| compound | space group | case | theory | remark | result |
|---|---|---|---|---|---|
| loss of CO from gas-phase Ru(C2H4)(CO)4⁺ to form Ru(C2H4)(CO)3⁺ | - | - | ωB97M-V//ωB97X-D3(BJ) | not checked against measurements; far from the other functionals | dissociation energy at 0 K 1.01 eV |
| HfO2 (amorphous, 6.7 surface OH per nm²) | - | C atom (bonded to 2 H, O and C) of intact adsorbed SiMe3(OEt), adsorbed at an areal density of 0.84/nm² | HSE06 ΔSCF on r2SCAN+rVV10 geometries | its lab check passed, but had no case like this; one small patch, and a learned potential made the glass | BE(C 1s) relative to E_vac of the surface prior to adsorption (single-line experimental calibration) 291.18 eV |
| a-SiO2 with an OH site density of 4.1 sites/nm² | - | bis(cyclopentadienyl)dimethylhafnium adsorbed on a full inhibitor layer of butylphosphonic acid (bound by BuPO3H2 + OH* → PC4H10O3* + H2O; 3.4 per nm²), 1.45 nm² supercell, gas pressure 10 Pa | transition-state theory on ωB97M-V//r2SCAN+rVV10 | not checked against measurements; one patch of a glass that a learned potential made; the slab has a lower form; with estimated vibrations | lg θeq for molecular adsorption at 250 °C, with no reactions considered -6.4 |
| ZrCl + OH dissociation channel of the isolated ZrCl(OH) molecule | - | - | CCSD(T)//ωB97X-D3(BJ) | not checked against measurements; a ground state's spin is unsure | 0 K bond dissociation energy 5.84 eV |
| β-gallium(III) oxide | C2/m | defect pair of a H interstitial defect and the O self-interstitial, charge +1, on the O site with 3 Ga at 1.84 to 1.94 Å, atom: Ga with 4 O at 1.81 to 1.95 Å, 2.2 Å from the defect | DFT (r2SCAN) | - | QTAIM atomic charge of Ga in the ground state 1.92 e; Δq_Bader(Ga) relative to the pristine bulk 0.01 e |
| Pt2Al | Pmma | r2SCAN structure, axes b < c < a | r2SCAN + Boltzmann transport with a constant mean free path | this method missed its lab check; the mean Hall coefficient's sign depends on the scattering that is assumed; the bands' parts of the mean Hall coefficient nearly cancel, so unequal scattering could change even its sign | normal Hall coefficient at 295 K (low field along a, negative for n-type conduction) 0.722 ×10⁻¹⁰ m³/C; ordinary RH at 295 K (H ∥ b, low-field limit, negative if electron-like) 1.78 ×10⁻¹⁰ m³/C; initial slope dρ_H/dB of the ordinary Hall resistivity at 295 K for B ∥ c (negative if electron-like) 15.0 ×10⁻¹⁰ m³/C; 295 K ordinary Hall coeff. (low field, avg. over directions, − for electrons, + for holes) 5.83 ×10⁻¹⁰ m³/C |
| dissociation of TiI4* into TiI3* and I* on the Si-terminated C54 TiSi2(111) surface precovered with 10.3 Cl atoms/nm² | - | lateral cell area: 1.36 nm² | r2SCAN+rVV10//rev-vdW-DF2 | the same calculation in rev-vdW-DF2 missed its lab check on clean surfaces' barriers; the surface itself rearranges; the layer rearranges into a lower form than its reference; it may split as it lands; the layer has a lower arrangement that the search missed; counts from the reactant's rearranged layer; the top may be too high, as its layer is in a higher form than the reactant's; may include a further rebuilding of the surface | transition-state energy relative to the adsorbed reactant 1.48 eV |
| Cu_3 cluster on TiN(111) with O at 100% of the next-layer N sites | - | most favorable adsorption geometry found, cluster unreacted with the surface | r2SCAN+rVV10 | this method missed its lab check; an idealized termination | energy released per atom when isolated adatoms aggregate into the cluster (positive if exothermic) 0.50 eV; E_detach (one atom to an isolated adatom) 1.46 eV; E_f/atom, referenced to the bulk metal 1.64 eV; E_bind per atom, free-atom reference (positive = stable) 2.49 eV |
| reaction Al(Me-amd)(CH3)* → Al(Me-amd)* + CH3* on Ru(10-11) | - | Me-amd: N,N'-dimethylacetamidinate | rev-vdW-DF2 | - | breaking Al-C bond distance at the TS 2.60 Å; magnitude of the imaginary frequency at the transition state in the rigid-slab approximation 155 cm^-1; net Bader charge of the adsorbate at the transition state 0.32 e; ΔZPE‡ (forward) -0.03 eV |
| amorphous phase of In-Ga-Zn-O with 1:3:2 cation stoichiometry | - | O atom (bonded to 1 In and 2 Ga; 3.35 Å from the defect) at an O vacancy holding one H (charge -1; as H on metal; the missing O was bonded to 2 In and 1 Ga; nearest metals In at 1.4 Å, In at 1.8 Å, Ga at 2.3 Å, Zn at 3.4 Å and Zn at 3.4 Å) | LAK on r2SCAN geometries | such values missed their lab check; a learned potential made the glass; metals trap two of the electrons, and in HSE06 such forms are almost never as stable as charge +1 | ¹⁷O QCC (C_Q) 4.94 MHz |
| adsorbed Zr atom on Si/Zr-terminated ZrSi(111) (CrB type) | - | ideal surface with the energetically preferred termination | RPBE | the same calculation in r2SCAN missed its lab check on pure metals' adatoms; uses lower magnetic states in which it wasn't relaxed; the path runs obliquely to this direction | activation energy for migration along [1-10] 0.86 eV; activation energy for diffusion along [1-10] (formation + migration), stoichiometric crystal at 300 °C 3.41 eV; migration energy barrier transverse to [1-10] 0.86 eV; sum of formation and migration energies for diffusion across [1-10], stoichiometric composition at 300 °C 3.41 eV |
| AlN(0001) with 75% of the surface Al atoms bearing NH2 and 25% bearing NH3 | - | reaction Ru(dmbd)(CO)3 → Ru(dmbd)(CO)2* + CO (Ru(dmbd)(CO)3 = tricarbonyl(2,3-dimethylbutadiene)ruthenium), slab cell with a surface area of 1.00 nm² | r2SCAN+rVV10 | not checked against measurements; the polar slab has an unscreened field | ΔE, separated reactants → adsorbed products 0.65 eV; ΔE, separated reactants → separated products 0.86 eV; reaction energy from the separated reactants to the separated products, with the surface annealed 0.63 eV; energy of desorption of the volatile product 0.22 eV |
| 2×1-reconstructed (100) face of germanium with one hydrogen atom chemisorbed on every dimer atom | - | band of the symmetric C-H stretch of CH3 bonded to Si (3 modes per cell) at the reacting site after the step Ge-H* + SiMe3(NMe2) → Ge-SiMe3* + HNMe2, A_cell = 1.3 nm² | r2SCAN+rVV10 | not checked against measurements; this method's intensities are noisy on Si and Ge, and weak ones by twofold or more; the product may have lower forms | infrared intensity I⊥ (per cell, field perpendicular to the surface plane) 5.3 km/mol |
| C | Fd-3m | Os on C's site, in its lowest form at each charge | hybrid DFT (HSE06) | - | isotropic elastic dipole in charge state 0 (positive for lattice expansion) 40.0 eV |
| wet-etch step in which liquid water breaks the Si-C bond of SiF3-CH(SiH3)2 (cluster model for SiC or SiCO) | - | 3 further explicit waters, in pure water, a second alternative to the lowest path found, associative path | ωB97M-V/SMD//B3LYP-D4 | this method missed its lab check | free energy of activation ΔG_act (25 °C, max. rise from reactants or any prior minimum) 159.7 kJ/mol |
| bare Mo(110) versus amorphous SiO2 with 4.1 OH per nm² | - | initial uptake of HfCl4 after the inhibitor (dimethylamino)trimethylsilane (100 Pa; a full layer wherever it stays), precursor at 10 Pa | transition-state theory on optB88-vdW//r2SCAN+rVV10 (no better than guessing on published processes) | r2SCAN+rVV10 missed its lab check on sticking probabilities; first steps on ideal surfaces, not a film's selectivity; one patch of a glass that a learned potential made; the slab has a lower form; this approach missed its lab check on selectivity; uptake on Mo(110) is rough; uptake on SiO2 may be too high | log10 of the ratio of the uptake rate on Mo(110) to that on SiO2 at 150 °C 9.9; log10 of the ratio of the uptake rate on Mo(110) to that on SiO2 at 250 °C 7.6 |